cubic Hg3S4Sn [P-43m, No. 215], -1% equibiaxial strain in (001) by evGW0@PBEsol -> calculated lowest direct bandgap 1.537 eV
Ge6SSe4Te [Cm], at 4.5 GPa by MN12-SX -> calculated lowest direct bandgap 1.120 eV